{"compound": "Ti4C3O", "space_group": "R-3m", "method": "SevenNet-0 (machine-learned potential)", "volume [Å³/atom]": 10.1}
{"compound": "Ti3NbRu3Co", "space_group": "P4mm", "method": "LDA", "remark": "doubtful", "lowest optical phonon at the zone centre (negative if imaginary) [cm⁻¹]": 70.42}
{"compound": "Ga7AlSe5S3", "space_group": "P3m1", "system": "+0.75% biaxial strain in the (0001) plane", "method": "r2SCAN+D3(BJ)", "energy relative to the unstrained cell [meV/atom]": 0.948, "mean in-plane stress, positive in tension [GPa]": 1.020}
{"compound": "Ti5Te4", "space_group": "I4/m", "method": "r²SCAN", "remark": "doubtful: it includes the strain energy of another functional's geometry", "formation energy [eV/atom]": -0.76}
{"compound": "HfTiZr4Si4", "space_group": "P4/m", "system": "+2% biaxial strain in the (001) plane", "method": "HSE06", "density of states within about 0.2 eV of the Fermi level [states/eV per atom]": 0.635, "energy relative to the unstrained cell [meV/atom]": 12.16, "mean in-plane stress, positive in tension [GPa]": 5.055}
{"compound": "Lu4Sb2BiAs", "space_group": "R3m", "system": "R3m order with 30% unlike pairs", "method": "PET-OMAD-S (machine-learned potential)", "remark": "doubtful: it relaxed to a cell whose proportions differ from the given one's by over 8%", "formation energy [eV/atom]": -0.91}
{"compound": "ε-FeSi", "space_group": "P213", "method": "HSE06", "lattice constant a [Å]": 4.383, "density [g/cm³]": 6.621, "mean distance to the nearest neighbour [Å]": 2.239, "shortest distance from Fe to its first shell of neighbours [Å]": 2.239, "longest distance from Fe to its first shell of neighbours [Å]": 2.688, "observed": "a = 4.483 Å (B20), density = 6.171 g/cm³ (FeSi type, X-ray)"}
{"compound": "Li3MoO3H3", "space_group": "R3", "method": "HSE06", "remark": "doubtful", "electron effective mass [m_e]": 3.28}
{"compound": "Na2CuPS4", "space_group": "I-42m", "method": "DSH", "theoretical band gap [eV]": 3.09}
{"compound": "Y3AsS", "space_group": "P21/m", "method": "HSE06", "theoretical band gap [eV]": 0.00}
{"compound": "Y3NiZn2Al3", "space_group": "P-62m", "method": "MS-B86bl", "volume [Å³/atom]": 19.7}
{"compound": "Cu9Hg2Ge", "space_group": "P4/mmm", "method": "r²SCAN", "elastic constant C44 [GPa]": 67.93}
{"compound": "CaSnTeO6", "space_group": "P312", "method": "PBEsol", "elastic constant C13 [GPa]": 54.82, "elastic constant C33 [GPa]": 106.5, "elastic constant C44 [GPa]": 43.49, "Poisson's ratio (Hill average)": 0.286, "longitudinal speed of sound in a polycrystal [km/s]": 5.705, "transverse speed of sound in a polycrystal [km/s]": 3.123}
{"compound": "Ge2Si2C", "space_group": "Imm2", "method": "PET-OMat-S (machine-learned potential)", "bulk modulus [GPa]": 98}
{"compound": "TaAs2 (tantalum diarsenide)", "space_group": "C2/m", "method": "MS-B86bl", "formation energy [eV/atom]": -0.51}
{"compound": "SnPtS4", "space_group": "Imma", "method": "r²SCAN", "volume [Å³/atom]": 22.2}